{"formula": "gaseous Mo(MeCp)(CO)2(NO)⁺", "case": "doublet, cation of: dicarbonyl(methylcyclopentadienyl)(nitrosyl)molybdenum", "xc": "ωB97X-D3(BJ)", "carbon–molybdenum–nitrogen angle [°]": 92, "MeCp-Mo-N angle [degrees]": 123}
{"formula": "gaseous Mo(EtCp)(CO)2(NO)⁻", "case": "doublet, anion of: dicarbonyl(ethylcyclopentadienyl)(nitrosyl)molybdenum", "xc": "ωB97X-D3(BJ)", "carbon–molybdenum–nitrogen angle [°]": 96, "EtCp-Mo-N angle [degrees]": 122}